| Compound | Space group | Method | Mean atoms-in-molecules (AIM) basin volume for Ca [Å3] | Mean atoms-in-molecules (AIM) basin volume for Mg [Å3] | Mean atoms-in-molecules (AIM) basin volume for Pt [Å3] | Mean atoms-in-molecules (AIM) basin volume for P [Å3] |
|---|---|---|---|---|---|---|
| orthorhombic CaMgPt₂P₂ | Pmc2₁, orthorhombic | r2SCAN meta-GGA | 12.7 | 6.2 | 24.7 | 20.7 |